Calculated properties

HISS gives the (100) surface of Pt4Cu3 [I4/mmm] (4.1 Å film) a computed band gap of 0.0 eV.
MACE-MPA-0 (machine-learned potential) gives Fe6PdPt3Ni4 intermetallic [#1] a transverse speed of sound in a polycrystal of 2.454 km/s and an elastic Debye temperature of 348.8 K.
WC predicts that a neutral nickel-on-sulfur antisite defect (site 2 of 4) in Zr2NiS4 (zirconium nickel sulfide) [#8] (35-atom cell, μ_i = μ_i(pure element)) (remark: doubtful: it includes the strain energy of another functional's geometry) has a defect formation energy of 4.2 eV.
r2SCAN predicts that neutral nitrogen in an interstitial position in TaNb2Ir intermetallic [#131] (calculated in a cell of 32 atoms) has a density of states within about 0.4 eV of the Fermi level of 0.603 states/eV per atom.